First-principles data

SrCa(O2)2 [C2] by HSE06 → theoretical band gap Eg 5.14 eV
ZrLaSbO₆ [P312] by HSE06 → theoretical band gap Eg 5.15 eV
Ba₅Sb₂O₂ [P4/mmm] by HSE06 → theoretical band gap Eg 0.88 eV
Ga₇Fe₈MnTe₈O₄₈ [C2] by HSE06 → theoretical band gap Eg 2.12 eV
HfEr₃N₄ [Cmmm] by r2SCAN (remark: 4f levels left out) → theoretical band gap Eg 0.00 eV
Cd₂₄Mg₇CaTe₃₂ [Fmm2] by HSEsol → theoretical band gap Eg 1.83 eV
AgAl3As2Te2 [Cmm2] by HSE06 → theoretical band gap Eg 1.57 eV
Mg₃TeO₆ [R3̄] by r2SCAN → theoretical band gap Eg 3.99 eV
Y2Be2FeSi2O10 [P21/c] by r2SCAN → theoretical band gap Eg 1.51 eV
orthorhombic-I HfO₂ by HSE06 → theoretical band gap Eg 5.97 eV [experimental value: HfO2 (amorphous): band gap 5.7 eV (electron energy loss spectroscopy)]
Ga₇Fe₈AgTe₈O₄₈ [P312] by HSE06 → theoretical band gap Eg 2.43 eV
AlSiO₃ [P3̄1m] by HSE06 → theoretical band gap Eg 6.82 eV
CsPrC₂O₆ [C2/c] by HSE06 (remark: 4f levels left out) → theoretical band gap Eg 6.00 eV
CON₆ [Pnma] by HSE06 → theoretical band gap Eg 4.94 eV
MoDy₆O₁₂ [R3̄] by HSE06 (remark: 4f levels left out) → theoretical band gap Eg 3.73 eV
Al₃Ru [P4₂/mnm] by HSE06 → theoretical band gap Eg 0.45 eV
WTi₇Ca₃₂N₃₂ [P1] by r2SCANh → theoretical band gap Eg 0.63 eV
TiCdLi₂O₄ [P4₁22] by G0W0 with spin-orbit coupling → theoretical band gap Eg 4.72 eV
AlGa₃Zr₃ [Cmcm] by r2SCAN → theoretical band gap Eg 0.00 eV
LiSnF5 [C2/c] by HSE06 → theoretical band gap Eg 7.26 eV
YBrF₂ [P2₁/m] by r2SCAN → theoretical band gap Eg 4.63 eV
pyrochlore Hf₂Y₂O₇ by HSE06 → theoretical band gap Eg 4.80 eV
ZnCd₂Mg₂₈CaO₃₂ [I4/mmm] by r2SCANh → theoretical band gap Eg 4.67 eV
Sn₂GeO₆ [P4₂/mnm] by HSE06 → theoretical band gap Eg 3.02 eV